Relaxed structures from a DFT study of these cases:
- the reaction Zr(OCH3)* + F* + CH3OH(g) → Zr(OCH3)2* + HF(g) at a top Zr atom (originally bonded to 6 F) on amorphous ZrF4
- the reaction Zr(OCH3)2* + 2 F* → Zr vacancy + ZrF2(OCH3)2(g) at a top Zr atom (originally bonded to 6 F) on amorphous ZrF4
- the reaction Zr* + 4 F* → Zr vacancy + ZrF4(g) at a top Zr atom (originally bonded to 6 F) on amorphous ZrF4
- the reaction Zr* + 4 F* + 2 CH3OH(g) → Zr vacancy + ZrF2(OCH3)2(g) + 2 HF(g) at a top Zr atom (originally bonded to 6 F) on amorphous ZrF4
- the reaction Zr(OCH3)* + F* + Si(CH3)3(OCH3)(g) → Zr(OCH3)2* + SiF(CH3)3(g) at a top Zr atom (originally bonded to 6 F) on amorphous ZrF4
- the reaction Zr* + 4 F* + 2 Si(CH3)3(OCH3)(g) → Zr vacancy + ZrF2(OCH3)2(g) + 2 SiF(CH3)3(g) at a top Zr atom (originally bonded to 6 F) on amorphous ZrF4
- a top Zr atom (originally bonded to 6 F) carrying 1 OCH3 (the surface has 1 F fewer) on amorphous ZrF4
- a top Zr atom (originally bonded to 6 F) carrying 2 OCH3 (the surface has 2 F fewer) on amorphous ZrF4

They can include metastable forms and reference structures, such as a clean host or a free molecule. Learned potentials proposed many of the starting structures, and made any amorphous part.

A slab (C2F82H6O2Zr21), relaxed in r2SCAN+rVV10 with the first 29 atoms held:
113
Lattice="11.8 0 0 0 11.8 0 0 0 32.5" pbc="T T F"
F 5.17 3.667 6
F 0.532 4.225 6.299
F 5.885 0.834 6.603
F 3.021 1.759 6.646
F 0.841 9.251 6.901
F 9.832 0.775 7.142
Zr 4.769 2.257 7.186
F 8.232 7.753 7.41
F 10.081 3.403 7.685
F 5.358 6.38 7.696
F 0.776 6.566 7.722
Zr 11.765 4.638 8.037
F 10.121 5.927 7.964
F 6.467 2.883 8.49
F 3.026 7.664 8.563
Zr 1.106 8.451 8.568
F 0.235 2.608 8.72
F 3.941 3.478 8.74
F 10.767 8.273 8.673
F 2.725 10.107 8.707
Zr 10.246 1.605 8.767
F 4.37 0.72 8.857
F 1.751 4.505 8.991
F 11.655 0.06 9.06
Zr 8.93 7.241 9.077
F 4.989 9.115 9.229
Zr 4.928 7.051 9.395
F 8.822 0.213 9.552
F 8.221 5.291 9.582
F 6.932 7.462 9.714
F 8.893 2.822 9.782
F 8.557 9.283 9.75
Zr 4.125 10.899 9.956
F 6.305 10.95 10.029
F 11.124 4.896 10.086
F 5.795 5.225 10.101
F 0.646 9.692 10.083
F 3.449 5.904 10.201
F 0.821 7.099 10.229
Zr 7.028 3.54 10.322
Zr 3.082 3.9 10.597
F 2.246 11.643 10.575
F 2.125 2.284 10.795
F 10.866 1.406 10.852
F 5.002 3.114 10.941
F 9.972 7.068 10.889
F 7.003 1.698 11.013
Zr 8.103 10.813 11.069
Zr 0.283 11.543 11.148
F 10.272 10.582 11.154
F 3.565 9.529 11.386
F 1.395 4.771 11.465
F 5.014 7.501 11.486
F 4.5 0.296 11.578
Zr 11.65 6.115 11.76
F 7.746 4.07 12.133
F 2.503 7.28 12.286
F 8.256 9.2 12.303
F 8.859 0.364 12.367
F 0.818 10.146 12.516
F 6.57 11.065 12.49
F 3.599 4.381 12.565
F 10.091 5.076 12.594
F 0.699 0.895 12.73
F 11.632 7.905 12.683
F 8.033 6.639 13.014
Zr 3.938 8.29 13.115
F 0.551 5.669 13.589
F 4.388 10.286 13.613
Zr 5.209 0.457 13.66
F 3.147 0.863 13.711
F 5.183 2.549 13.706
F 6.01 8.395 13.651
F 9.191 2.587 13.847
F 6.283 4.906 13.939
F 10.559 10.878 13.869
F 0.99 3.24 13.974
Zr 8.457 4.709 14.071
F 4.304 6.545 14.13
F 7.15 1.017 14.204
Zr 7.976 8.306 14.329
F 2.368 8.848 14.298
F 9.979 8.436 14.442
Zr 9.214 0.569 14.492
Zr 0.208 9.287 14.47
Zr 4.371 4.389 14.579
F 8.204 10.443 14.554
F 1.212 11.127 14.778
Zr 1.456 1.438 14.892
F 11.136 1.224 14.999
F 10.321 4.715 15.086
F 3.197 2.844 15.172
F 2.565 5.241 15.272
F 8.404 6.415 15.286
F 0.481 7.483 15.27
F 5.051 0.137 15.495
Zr 0.542 4.858 15.544
F 7.831 3.801 15.604
F 7.188 8.526 16.025
F 11.401 9.78 16.202
F 8.884 0.643 16.335
O 0.701 2.989 16.348
F 5.048 4.584 16.316
F 2.184 0.844 16.535
O 0.302 5.643 17.229
H 11.457 1.74 17.622
C 0.349 2.582 17.683
H 0.035 7.595 17.802
H 1.25 2.277 18.212
H 11.669 3.413 18.196
C 0.084 6.598 18.242
H 10.943 6.378 18.749
H 0.903 6.552 18.963

A slab (C2F82H6O2Zr21), relaxed in r2SCAN+rVV10 with the first 29 atoms held:
113
Lattice="11.8 0 0 0 11.8 0 0 0 32.5" pbc="T T F"
F 5.17 3.667 6
F 0.532 4.225 6.299
F 5.885 0.834 6.603
F 3.021 1.759 6.646
F 0.841 9.251 6.901
F 9.832 0.775 7.142
Zr 4.769 2.257 7.186
F 8.232 7.753 7.41
F 10.081 3.403 7.685
F 5.358 6.38 7.696
F 0.776 6.566 7.722
Zr 11.765 4.638 8.037
F 10.121 5.927 7.964
F 6.467 2.883 8.49
F 3.026 7.664 8.563
Zr 1.106 8.451 8.568
F 0.235 2.608 8.72
F 3.941 3.478 8.74
F 10.767 8.273 8.673
F 2.725 10.107 8.707
Zr 10.246 1.605 8.767
F 4.37 0.72 8.857
F 1.751 4.505 8.991
F 11.655 0.06 9.06
Zr 8.93 7.241 9.077
F 4.989 9.115 9.229
Zr 4.928 7.051 9.395
F 8.822 0.213 9.552
F 8.221 5.291 9.582
F 6.932 7.463 9.715
F 8.892 2.822 9.782
F 8.557 9.282 9.751
Zr 4.125 10.899 9.956
F 6.305 10.95 10.029
F 11.125 4.897 10.086
F 5.794 5.225 10.101
F 0.646 9.693 10.083
F 3.449 5.904 10.2
F 0.821 7.1 10.23
Zr 7.028 3.54 10.322
Zr 3.082 3.9 10.597
F 2.247 11.643 10.575
F 2.124 2.285 10.796
F 10.866 1.406 10.852
F 5.002 3.115 10.941
F 9.973 7.069 10.889
F 7.003 1.699 11.014
Zr 8.104 10.813 11.069
Zr 0.284 11.543 11.147
F 10.272 10.582 11.154
F 3.566 9.53 11.387
F 1.396 4.772 11.466
F 5.013 7.501 11.485
F 4.501 0.296 11.578
Zr 11.651 6.115 11.76
F 7.744 4.07 12.133
F 2.503 7.282 12.287
F 8.259 9.2 12.304
F 8.86 0.363 12.367
F 0.818 10.146 12.515
F 6.572 11.065 12.49
F 3.599 4.382 12.566
F 10.091 5.075 12.59
F 0.698 0.894 12.729
F 11.631 7.905 12.686
F 8.036 6.641 13.014
Zr 3.939 8.291 13.115
F 0.55 5.67 13.591
F 6.012 8.391 13.649
F 4.393 10.285 13.614
Zr 5.21 0.459 13.66
F 3.148 0.863 13.709
F 5.185 2.551 13.707
F 9.192 2.585 13.845
F 6.281 4.911 13.938
F 10.56 10.878 13.869
F 0.98 3.239 13.972
Zr 8.457 4.709 14.069
F 4.301 6.546 14.133
F 7.15 1.017 14.204
Zr 7.977 8.307 14.328
F 2.371 8.852 14.297
F 9.981 8.434 14.447
Zr 9.215 0.57 14.493
Zr 0.21 9.29 14.47
Zr 4.372 4.391 14.579
F 8.204 10.443 14.556
F 1.213 11.128 14.777
Zr 1.457 1.44 14.891
F 11.138 1.223 15.003
F 10.32 4.711 15.078
F 3.194 2.846 15.163
F 2.566 5.243 15.286
F 8.406 6.414 15.286
F 0.488 7.486 15.273
F 5.049 0.141 15.495
Zr 0.541 4.86 15.545
F 7.828 3.799 15.599
F 7.182 8.526 16.022
F 11.401 9.784 16.201
F 8.883 0.643 16.335
F 5.057 4.569 16.314
O 0.707 2.994 16.351
F 2.187 0.847 16.533
O 0.235 5.642 17.222
H 11.504 1.717 17.63
C 0.364 2.584 17.687
H 0.007 7.598 17.799
H 1.272 2.318 18.224
H 11.649 3.401 18.189
C 11.665 6.591 18.196
H 10.613 6.45 18.453
H 0.477 6.453 19.088

A slab (C2F82H6O2Zr21), relaxed in r2SCAN+rVV10 with the first 29 atoms held:
113
Lattice="11.8 0 0 0 11.8 0 0 0 32.5" pbc="T T F"
F 5.17 3.667 6
F 0.532 4.225 6.299
F 5.885 0.834 6.603
F 3.021 1.759 6.646
F 0.841 9.251 6.901
F 9.832 0.775 7.142
Zr 4.769 2.257 7.186
F 8.232 7.753 7.41
F 10.081 3.403 7.685
F 5.358 6.38 7.696
F 0.776 6.566 7.722
Zr 11.765 4.638 8.037
F 10.121 5.927 7.964
F 6.467 2.883 8.49
F 3.026 7.664 8.563
Zr 1.106 8.451 8.568
F 0.235 2.608 8.72
F 3.941 3.478 8.74
F 10.767 8.273 8.673
F 2.725 10.107 8.707
Zr 10.246 1.605 8.767
F 4.37 0.72 8.857
F 1.751 4.505 8.991
F 11.655 0.06 9.06
Zr 8.93 7.241 9.077
F 4.989 9.115 9.229
Zr 4.928 7.051 9.395
F 8.822 0.213 9.552
F 8.221 5.291 9.582
F 6.932 7.462 9.715
F 8.893 2.822 9.782
F 8.556 9.283 9.752
Zr 4.125 10.9 9.957
F 6.304 10.95 10.029
F 11.125 4.897 10.086
F 5.795 5.224 10.101
F 0.646 9.692 10.083
F 3.449 5.903 10.198
F 0.821 7.099 10.229
Zr 7.028 3.54 10.322
Zr 3.083 3.9 10.596
F 2.246 11.642 10.575
F 2.127 2.283 10.795
F 10.866 1.406 10.852
F 5.003 3.113 10.941
F 9.972 7.067 10.888
F 7.005 1.697 11.012
Zr 8.103 10.815 11.069
Zr 0.283 11.543 11.148
F 10.271 10.583 11.155
F 3.566 9.53 11.388
F 1.396 4.77 11.464
F 5.01 7.498 11.484
F 4.499 0.295 11.579
Zr 11.652 6.115 11.76
F 7.748 4.07 12.133
F 2.501 7.281 12.285
F 8.258 9.202 12.303
F 8.86 0.364 12.369
F 0.815 10.145 12.517
F 6.569 11.065 12.49
F 3.601 4.383 12.564
F 10.093 5.076 12.595
F 0.697 0.894 12.73
F 11.629 7.905 12.686
F 8.036 6.641 13.014
Zr 3.936 8.29 13.115
F 0.557 5.669 13.587
F 6.009 8.396 13.64
F 4.385 10.285 13.618
Zr 5.208 0.456 13.663
F 3.146 0.862 13.712
F 5.183 2.548 13.704
F 9.191 2.589 13.85
F 6.282 4.907 13.936
F 10.557 10.876 13.874
F 0.989 3.242 13.972
Zr 8.457 4.712 14.072
F 4.305 6.547 14.131
F 7.149 1.018 14.205
Zr 7.972 8.308 14.328
F 2.364 8.843 14.299
F 9.976 8.437 14.446
Zr 9.213 0.571 14.494
Zr 0.205 9.286 14.472
Zr 4.372 4.387 14.578
F 8.201 10.443 14.555
F 1.209 11.127 14.779
Zr 1.454 1.441 14.892
F 11.134 1.225 15.001
F 10.32 4.727 15.088
F 3.197 2.844 15.17
F 2.568 5.242 15.273
F 8.396 6.42 15.287
F 0.473 7.475 15.272
F 5.05 0.14 15.498
Zr 0.544 4.868 15.545
F 7.83 3.805 15.604
F 7.168 8.529 16.017
F 11.403 9.776 16.206
F 8.881 0.644 16.337
O 0.7 2.996 16.345
F 5.054 4.574 16.313
F 2.179 0.848 16.536
O 0.316 5.645 17.236
H 11.498 1.725 17.631
C 0.358 2.593 17.683
H 11.655 7.565 17.794
H 1.267 2.328 18.22
H 11.644 3.411 18.182
C 0.11 6.605 18.247
H 1.022 6.71 18.837
H 11.098 6.277 18.898

A slab (C2F82H6O2Zr21), relaxed in r2SCAN+rVV10 with the first 29 atoms held:
113
Lattice="11.8 0 0 0 11.8 0 0 0 32.5" pbc="T T F"
F 5.17 3.667 6
F 0.532 4.225 6.299
F 5.885 0.834 6.603
F 3.021 1.759 6.646
F 0.841 9.251 6.901
F 9.832 0.775 7.142
Zr 4.769 2.257 7.186
F 8.232 7.753 7.41
F 10.081 3.403 7.685
F 5.358 6.38 7.696
F 0.776 6.566 7.722
Zr 11.765 4.638 8.037
F 10.121 5.927 7.964
F 6.467 2.883 8.49
F 3.026 7.664 8.563
Zr 1.106 8.451 8.568
F 0.235 2.608 8.72
F 3.941 3.478 8.74
F 10.767 8.273 8.673
F 2.725 10.107 8.707
Zr 10.246 1.605 8.767
F 4.37 0.72 8.857
F 1.751 4.505 8.991
F 11.655 0.06 9.06
Zr 8.93 7.241 9.077
F 4.989 9.115 9.229
Zr 4.928 7.051 9.395
F 8.822 0.213 9.552
F 8.221 5.291 9.582
F 6.93 7.449 9.727
F 8.905 2.831 9.791
F 8.542 9.282 9.767
Zr 4.12 10.903 9.951
F 6.295 10.957 10.023
F 11.141 4.885 10.094
F 5.772 5.205 10.107
F 0.643 9.685 10.095
F 3.425 5.92 10.162
F 0.813 7.096 10.229
Zr 7.036 3.534 10.335
Zr 3.121 3.914 10.586
F 2.222 11.651 10.57
F 10.868 1.396 10.853
F 2.186 2.296 10.874
F 5.023 3.06 10.924
F 9.992 7.048 10.876
F 7.038 1.685 11.01
Zr 8.084 10.828 11.08
Zr 0.265 11.522 11.144
F 10.257 10.576 11.155
F 3.518 9.528 11.359
F 1.422 4.742 11.467
F 4.968 7.497 11.48
F 4.478 0.291 11.569
Zr 11.675 6.097 11.769
F 7.703 4.088 12.17
F 2.454 7.301 12.267
F 8.232 9.218 12.318
F 8.858 0.36 12.388
F 3.758 4.553 12.456
F 0.765 10.148 12.547
F 6.54 11.081 12.487
F 10.127 5.081 12.614
F 0.658 0.901 12.742
F 11.591 7.866 12.731
F 8.055 6.653 13.031
Zr 3.888 8.321 13.091
F 0.717 5.65 13.572
F 5.966 8.392 13.596
F 4.336 10.283 13.586
Zr 5.161 0.474 13.666
F 3.106 0.813 13.711
F 5.052 2.55 13.746
F 9.186 2.608 13.907
F 10.504 10.86 13.916
F 0.327 3.193 14.038
F 6.238 4.959 14.036
F 7.105 1.081 14.148
Zr 8.444 4.749 14.113
F 4.241 6.596 14.16
Zr 7.909 8.329 14.345
F 2.317 8.839 14.311
F 2.696 3.148 14.442
Zr 9.147 0.58 14.527
F 9.919 8.437 14.493
Zr 0.146 9.266 14.514
Zr 4.274 4.457 14.55
F 8.134 10.46 14.568
Zr 1.332 1.448 14.808
F 1.144 11.14 14.832
F 10.294 4.922 15.1
F 11.056 1.129 15.156
F 8.254 6.463 15.327
F 0.431 7.438 15.291
F 5.105 0.047 15.481
Zr 0.565 4.793 15.481
F 7.857 3.851 15.657
O 2.627 5.303 15.676
F 7.02 8.573 15.99
F 4.949 3.917 16.218
F 8.71 0.653 16.343
F 2.456 1.02 16.272
F 11.387 9.748 16.253
O 0.791 2.956 16.362
H 2.538 7.212 16.506
C 3.023 6.255 16.694
H 4.107 6.388 16.682
F 0.199 5.457 17.218
H 2.728 5.872 17.67
C 0.901 2.665 17.767
H 0.477 1.678 17.953
H 1.949 2.667 18.061
H 0.345 3.416 18.324
